Calculated properties

| Compound | Space group | Case | Method | Proportion of states on the magnetic ions at the poorer edge of the DMFT band gap, defined as 0 if the gap is absent or set by a broad band [%] |
|---|---|---|---|---|
| NiPd5 | C2/m | u: 4.5, double counting: fixed, bands: pbesol, kelvin: 600 | PBEsol+DMFT at 600 K with U = 4.5 eV and a fixed double counting | 0.00 |